Calculated properties

| formula | symmetry | method | ⟨dNN⟩ (Cd site, 6-fold coordination) [Å] |
|---|---|---|---|
| SnCd6S3Se4 | Cm | PBEsol | 2.783 |
| MgCdSe2 | C2/m | r2SCAN | 2.824 |
| Ta2Cd2O7 | C2/m | HSE06 | 2.326 |
| AuLaCd2Te4 | P2/m | r2SCAN | 3.088 |